DFT results

* ZrSi2O6 [#15]: HSE06 lattice thermal conductivity κa at 300 K (Boltzmann transport, HSE06 hybrid functional) 8.78 W/(m·K), HSE06 phonon thermal conductivity in the b direction at 300 K from Boltzmann transport theory 8.95 W/(m·K), c-axis lattice thermal conductivity at 300 K from the Boltzmann transport equation with HSE06 12.91 W/(m·K), phonon mean free path at 50% cumulative lattice thermal conductivity at 300 K (BTE, HSE06) 47.8 nm, orientation-averaged phonon thermal conductivity at 300 K excluding phonon-isotope scattering (BTE with the HSE06 hybrid functional) 10.08 W/(m·K), HSE06-BTE ratio of four-phonon to total scattering for heat-conducting modes at T = 300 K 11.8 %
* inverse spinel NiFe2O4 [Imma]: HSE06 (remark: without scattering by spins) lattice thermal conductivity κa at 300 K (Boltzmann transport, HSE06 hybrid functional) 28.17 W/(m·K), HSE06 phonon thermal conductivity in the b direction at 300 K from Boltzmann transport theory 27.68 W/(m·K), c-axis lattice thermal conductivity at 300 K from the Boltzmann transport equation with HSE06 26.49 W/(m·K), orientation-averaged phonon thermal conductivity at 300 K excluding phonon-isotope scattering (BTE with the HSE06 hybrid functional) 27.68 W/(m·K), largest principal value of the lattice thermal conductivity tensor at 300 K (HSE06, phonon BTE) 28.17 W/(m·K) [experiment: NiFe2O4 (inverse spinel, Fd-3m): thermal conductivity 3.8 W/(m K) (298 K, approximate value)]
* Ga4GeO7 [#31]: HSE06 lattice thermal conductivity κa at 300 K (Boltzmann transport, HSE06 hybrid functional) 2.97 W/(m·K), HSE06 phonon thermal conductivity in the b direction at 300 K from Boltzmann transport theory 3.94 W/(m·K), c-axis lattice thermal conductivity at 300 K from the Boltzmann transport equation with HSE06 3.95 W/(m·K), phonon mean free path at 50% cumulative lattice thermal conductivity at 300 K (BTE, HSE06) 33.2 nm, orientation-averaged phonon thermal conductivity at 300 K excluding phonon-isotope scattering (BTE with the HSE06 hybrid functional) 3.64 W/(m·K), HSE06-BTE ratio of four-phonon to total scattering for heat-conducting modes at T = 300 K 26.1 %
* Y4Zr3O12 [#2]: HSE06 lattice thermal conductivity κa at 300 K (Boltzmann transport, HSE06 hybrid functional) 2.99 W/(m·K), HSE06 phonon thermal conductivity in the b direction at 300 K from Boltzmann transport theory 3.17 W/(m·K), c-axis lattice thermal conductivity at 300 K from the Boltzmann transport equation with HSE06 2.85 W/(m·K), phonon mean free path at 50% cumulative lattice thermal conductivity at 300 K (BTE, HSE06) 26.8 nm, orientation-averaged phonon thermal conductivity at 300 K excluding phonon-isotope scattering (BTE with the HSE06 hybrid functional) 3.08 W/(m·K), HSE06-BTE ratio of four-phonon to total scattering for heat-conducting modes at T = 300 K 15.2 %
* ZnTiNb2O8 [#3]: HSE06 lattice thermal conductivity κa at 300 K (Boltzmann transport, HSE06 hybrid functional) 3.24 W/(m·K), HSE06 phonon thermal conductivity in the b direction at 300 K from Boltzmann transport theory 1.82 W/(m·K), c-axis lattice thermal conductivity at 300 K from the Boltzmann transport equation with HSE06 4.30 W/(m·K), phonon mean free path at 50% cumulative lattice thermal conductivity at 300 K (BTE, HSE06) 9.8 nm, orientation-averaged phonon thermal conductivity at 300 K excluding phonon-isotope scattering (BTE with the HSE06 hybrid functional) 3.13 W/(m·K), HSE06-BTE ratio of four-phonon to total scattering for heat-conducting modes at T = 300 K 13.6 %
* Al5C3N [#194]: HSE06 lattice thermal conductivity κa at 300 K (Boltzmann transport, HSE06 hybrid functional) 17.89 W/(m·K), HSE06 phonon thermal conductivity in the b direction at 300 K from Boltzmann transport theory 17.89 W/(m·K), c-axis lattice thermal conductivity at 300 K from the Boltzmann transport equation with HSE06 16.28 W/(m·K), phonon mean free path at 50% cumulative lattice thermal conductivity at 300 K (BTE, HSE06) 32.8 nm, orientation-averaged phonon thermal conductivity at 300 K excluding phonon-isotope scattering (BTE with the HSE06 hybrid functional) 17.41 W/(m·K), HSE06-BTE ratio of four-phonon to total scattering for heat-conducting modes at T = 300 K 4.4 %
* stannite copper zinc germanium sulfide [#121]: HSE06 lattice thermal conductivity κa at 300 K (Boltzmann transport, HSE06 hybrid functional) 8.34 W/(m·K), HSE06 phonon thermal conductivity in the b direction at 300 K from Boltzmann transport theory 8.34 W/(m·K), c-axis lattice thermal conductivity at 300 K from the Boltzmann transport equation with HSE06 7.38 W/(m·K), phonon mean free path at 50% cumulative lattice thermal conductivity at 300 K (BTE, HSE06) 150.4 nm, orientation-averaged phonon thermal conductivity at 300 K excluding phonon-isotope scattering (BTE with the HSE06 hybrid functional) 8.10 W/(m·K), HSE06-BTE ratio of four-phonon to total scattering for heat-conducting modes at T = 300 K 14.9 %
* Mg3In2S6 [#146]: HSE06 lattice thermal conductivity κa at 300 K (Boltzmann transport, HSE06 hybrid functional) 4.50 W/(m·K), HSE06 phonon thermal conductivity in the b direction at 300 K from Boltzmann transport theory 4.50 W/(m·K), c-axis lattice thermal conductivity at 300 K from the Boltzmann transport equation with HSE06 5.24 W/(m·K), phonon mean free path at 50% cumulative lattice thermal conductivity at 300 K (BTE, HSE06) 86.0 nm, orientation-averaged phonon thermal conductivity at 300 K excluding phonon-isotope scattering (BTE with the HSE06 hybrid functional) 4.77 W/(m·K), HSE06-BTE ratio of four-phonon to total scattering for heat-conducting modes at T = 300 K 8.8 %
* tetragonal lanthanum vanadate [#141]: HSE06 lattice thermal conductivity κa at 300 K (Boltzmann transport, HSE06 hybrid functional) 6.65 W/(m·K), HSE06 phonon thermal conductivity in the b direction at 300 K from Boltzmann transport theory 6.65 W/(m·K), c-axis lattice thermal conductivity at 300 K from the Boltzmann transport equation with HSE06 10.04 W/(m·K), phonon mean free path at 50% cumulative lattice thermal conductivity at 300 K (BTE, HSE06) 37.0 nm, orientation-averaged phonon thermal conductivity at 300 K excluding phonon-isotope scattering (BTE with the HSE06 hybrid functional) 7.79 W/(m·K), HSE06-BTE ratio of four-phonon to total scattering for heat-conducting modes at T = 300 K 7.5 %
* LaAgTe2 [#156]: HSE06 lattice thermal conductivity κa at 300 K (Boltzmann transport, HSE06 hybrid functional) 1.58 W/(m·K), HSE06 phonon thermal conductivity in the b direction at 300 K from Boltzmann transport theory 1.58 W/(m·K), c-axis lattice thermal conductivity at 300 K from the Boltzmann transport equation with HSE06 0.89 W/(m·K), phonon mean free path at 50% cumulative lattice thermal conductivity at 300 K (BTE, HSE06) 38.9 nm, orientation-averaged phonon thermal conductivity at 300 K excluding phonon-isotope scattering (BTE with the HSE06 hybrid functional) 1.35 W/(m·K), HSE06-BTE ratio of four-phonon to total scattering for heat-conducting modes at T = 300 K 18.4 %
* Ti3GeO8 [C222]: HSE06 lattice thermal conductivity κa at 300 K (Boltzmann transport, HSE06 hybrid functional) 13.18 W/(m·K), HSE06 phonon thermal conductivity in the b direction at 300 K from Boltzmann transport theory 9.39 W/(m·K), c-axis lattice thermal conductivity at 300 K from the Boltzmann transport equation with HSE06 13.10 W/(m·K), phonon mean free path at 50% cumulative lattice thermal conductivity at 300 K (BTE, HSE06) 39.9 nm, orientation-averaged phonon thermal conductivity at 300 K excluding phonon-isotope scattering (BTE with the HSE06 hybrid functional) 11.97 W/(m·K), HSE06-BTE ratio of four-phonon to total scattering for heat-conducting modes at T = 300 K 6.1 %
* PbSb2O6-type strontium metaantimonate: HSE06 lattice thermal conductivity κa at 300 K (Boltzmann transport, HSE06 hybrid functional) 13.61 W/(m·K), HSE06 phonon thermal conductivity in the b direction at 300 K from Boltzmann transport theory 13.61 W/(m·K), c-axis lattice thermal conductivity at 300 K from the Boltzmann transport equation with HSE06 5.03 W/(m·K), phonon mean free path at 50% cumulative lattice thermal conductivity at 300 K (BTE, HSE06) 38.6 nm, orientation-averaged phonon thermal conductivity at 300 K excluding phonon-isotope scattering (BTE with the HSE06 hybrid functional) 10.83 W/(m·K), HSE06-BTE ratio of four-phonon to total scattering for heat-conducting modes at T = 300 K 5.5 %
* MgBeSi2P4 [#82]: HSE06 lattice thermal conductivity κa at 300 K (Boltzmann transport, HSE06 hybrid functional) 37.58 W/(m·K), HSE06 phonon thermal conductivity in the b direction at 300 K from Boltzmann transport theory 37.58 W/(m·K), c-axis lattice thermal conductivity at 300 K from the Boltzmann transport equation with HSE06 38.73 W/(m·K), phonon mean free path at 50% cumulative lattice thermal conductivity at 300 K (BTE, HSE06) 219.5 nm, orientation-averaged phonon thermal conductivity at 300 K excluding phonon-isotope scattering (BTE with the HSE06 hybrid functional) 39.08 W/(m·K), HSE06-BTE ratio of four-phonon to total scattering for heat-conducting modes at T = 300 K 6.1 %
* LiGaMo2O8 [P-1]: HSE06 lattice thermal conductivity κa at 300 K (Boltzmann transport, HSE06 hybrid functional) 1.43 W/(m·K), HSE06 phonon thermal conductivity in the b direction at 300 K from Boltzmann transport theory 1.34 W/(m·K), c-axis lattice thermal conductivity at 300 K from the Boltzmann transport equation with HSE06 1.18 W/(m·K), phonon mean free path at 50% cumulative lattice thermal conductivity at 300 K (BTE, HSE06) 3.9 nm, orientation-averaged phonon thermal conductivity at 300 K excluding phonon-isotope scattering (BTE with the HSE06 hybrid functional) 1.30 W/(m·K), HSE06-BTE ratio of four-phonon to total scattering for heat-conducting modes at T = 300 K 24.3 %
* Sc2TiO5 [Cmc21]: HSE06 lattice thermal conductivity κa at 300 K (Boltzmann transport, HSE06 hybrid functional) 9.91 W/(m·K), HSE06 phonon thermal conductivity in the b direction at 300 K from Boltzmann transport theory 7.99 W/(m·K), c-axis lattice thermal conductivity at 300 K from the Boltzmann transport equation with HSE06 9.61 W/(m·K), phonon mean free path at 50% cumulative lattice thermal conductivity at 300 K (BTE, HSE06) 49.9 nm, orientation-averaged phonon thermal conductivity at 300 K excluding phonon-isotope scattering (BTE with the HSE06 hybrid functional) 9.18 W/(m·K), HSE06-BTE ratio of four-phonon to total scattering for heat-conducting modes at T = 300 K 7.0 %
* Cu2O [Pn-3m]: HSE06 lattice thermal conductivity κa at 300 K (Boltzmann transport, HSE06 hybrid functional) 8.02 W/(m·K), HSE06 phonon thermal conductivity in the b direction at 300 K from Boltzmann transport theory 8.02 W/(m·K), c-axis lattice thermal conductivity at 300 K from the Boltzmann transport equation with HSE06 8.02 W/(m·K), phonon mean free path at 50% cumulative lattice thermal conductivity at 300 K (BTE, HSE06) 13.0 nm, orientation-averaged phonon thermal conductivity at 300 K excluding phonon-isotope scattering (BTE with the HSE06 hybrid functional) 8.16 W/(m·K), HSE06-BTE ratio of four-phonon to total scattering for heat-conducting modes at T = 300 K 22.9 % [experiment: thermal conductivity 5.58 W/(m K) (cuprite, 299 K), thermal conductivity 0.0558 W/(cm K), or 5.58 W/(m K) (299.6 K, 99.96% pure, large single crystal)]
* roterbärite (BiCuPdSe3): HSE06 lattice thermal conductivity κa at 300 K (Boltzmann transport, HSE06 hybrid functional) 1.11 W/(m·K), HSE06 phonon thermal conductivity in the b direction at 300 K from Boltzmann transport theory 2.18 W/(m·K), c-axis lattice thermal conductivity at 300 K from the Boltzmann transport equation with HSE06 1.24 W/(m·K), phonon mean free path at 50% cumulative lattice thermal conductivity at 300 K (BTE, HSE06) 62.0 nm, orientation-averaged phonon thermal conductivity at 300 K excluding phonon-isotope scattering (BTE with the HSE06 hybrid functional) 1.52 W/(m·K), HSE06-BTE ratio of four-phonon to total scattering for heat-conducting modes at T = 300 K 9.6 %
* CsSbTeO6 [#74]: HSE06 lattice thermal conductivity κa at 300 K (Boltzmann transport, HSE06 hybrid functional) 6.28 W/(m·K), HSE06 phonon thermal conductivity in the b direction at 300 K from Boltzmann transport theory 7.01 W/(m·K), c-axis lattice thermal conductivity at 300 K from the Boltzmann transport equation with HSE06 6.14 W/(m·K), phonon mean free path at 50% cumulative lattice thermal conductivity at 300 K (BTE, HSE06) 27.5 nm, orientation-averaged phonon thermal conductivity at 300 K excluding phonon-isotope scattering (BTE with the HSE06 hybrid functional) 6.51 W/(m·K), HSE06-BTE ratio of four-phonon to total scattering for heat-conducting modes at T = 300 K 17.0 %
* BeZnGe2As4 [#121]: HSE06 (remark: k-mesh untested) lattice thermal conductivity κa at 300 K (Boltzmann transport, HSE06 hybrid functional) 32.35 W/(m·K), HSE06 phonon thermal conductivity in the b direction at 300 K from Boltzmann transport theory 32.35 W/(m·K), c-axis lattice thermal conductivity at 300 K from the Boltzmann transport equation with HSE06 24.58 W/(m·K), orientation-averaged phonon thermal conductivity at 300 K excluding phonon-isotope scattering (BTE with the HSE06 hybrid functional) 31.34 W/(m·K), largest principal value of the lattice thermal conductivity tensor at 300 K (HSE06, phonon BTE) 32.35 W/(m·K)
* SnGeSi2 [#122]: HSE06 lattice thermal conductivity κa at 300 K (Boltzmann transport, HSE06 hybrid functional) 59.17 W/(m·K), HSE06 phonon thermal conductivity in the b direction at 300 K from Boltzmann transport theory 59.17 W/(m·K), c-axis lattice thermal conductivity at 300 K from the Boltzmann transport equation with HSE06 52.85 W/(m·K), phonon mean free path at 50% cumulative lattice thermal conductivity at 300 K (BTE, HSE06) 706.9 nm, orientation-averaged phonon thermal conductivity at 300 K excluding phonon-isotope scattering (BTE with the HSE06 hybrid functional) 73.12 W/(m·K), HSE06-BTE ratio of four-phonon to total scattering for heat-conducting modes at T = 300 K 10.0 %
* LiNi3O4 [#12]: HSE06 (remark: without scattering by spins) lattice thermal conductivity κa at 300 K (Boltzmann transport, HSE06 hybrid functional) 8.64 W/(m·K), HSE06 phonon thermal conductivity in the b direction at 300 K from Boltzmann transport theory 10.47 W/(m·K), c-axis lattice thermal conductivity at 300 K from the Boltzmann transport equation with HSE06 10.88 W/(m·K), orientation-averaged phonon thermal conductivity at 300 K excluding phonon-isotope scattering (BTE with the HSE06 hybrid functional) 10.05 W/(m·K), largest principal value of the lattice thermal conductivity tensor at 300 K (HSE06, phonon BTE) 11.24 W/(m·K)
* In2GeS [#122]: HSE06 lattice thermal conductivity κa at 300 K (Boltzmann transport, HSE06 hybrid functional) 7.55 W/(m·K), HSE06 phonon thermal conductivity in the b direction at 300 K from Boltzmann transport theory 7.55 W/(m·K), c-axis lattice thermal conductivity at 300 K from the Boltzmann transport equation with HSE06 7.13 W/(m·K), phonon mean free path at 50% cumulative lattice thermal conductivity at 300 K (BTE, HSE06) 116.2 nm, orientation-averaged phonon thermal conductivity at 300 K excluding phonon-isotope scattering (BTE with the HSE06 hybrid functional) 7.49 W/(m·K), HSE06-BTE ratio of four-phonon to total scattering for heat-conducting modes at T = 300 K 18.1 %
* wolframite-type MgWO4 [P2/c]: HSE06 lattice thermal conductivity κa at 300 K (Boltzmann transport, HSE06 hybrid functional) 6.06 W/(m·K), HSE06 phonon thermal conductivity in the b direction at 300 K from Boltzmann transport theory 4.45 W/(m·K), c-axis lattice thermal conductivity at 300 K from the Boltzmann transport equation with HSE06 8.91 W/(m·K), phonon mean free path at 50% cumulative lattice thermal conductivity at 300 K (BTE, HSE06) 24.0 nm, orientation-averaged phonon thermal conductivity at 300 K excluding phonon-isotope scattering (BTE with the HSE06 hybrid functional) 6.53 W/(m·K), HSE06-BTE ratio of four-phonon to total scattering for heat-conducting modes at T = 300 K 4.8 %
* Mg4CdS5 [#160]: HSE06 lattice thermal conductivity κa at 300 K (Boltzmann transport, HSE06 hybrid functional) 19.30 W/(m·K), HSE06 phonon thermal conductivity in the b direction at 300 K from Boltzmann transport theory 19.30 W/(m·K), c-axis lattice thermal conductivity at 300 K from the Boltzmann transport equation with HSE06 5.44 W/(m·K), phonon mean free path at 50% cumulative lattice thermal conductivity at 300 K (BTE, HSE06) 42.5 nm, orientation-averaged phonon thermal conductivity at 300 K excluding phonon-isotope scattering (BTE with the HSE06 hybrid functional) 15.39 W/(m·K), HSE06-BTE ratio of four-phonon to total scattering for heat-conducting modes at T = 300 K 12.1 %